Computed values

crystal & space group & method & remark & residual resistivity per at.% excess Re in the dilute limit, with Re_Al antisite defects [uOhm cm] & residual resistivity per at.% excess Al in the dilute limit, with Al_Re antisite defects [uOhm cm] \\
\hline
Re2Al & #139 & r²SCAN + defect scattering theory & not checked against measurements & 22.2 & 35.2 \\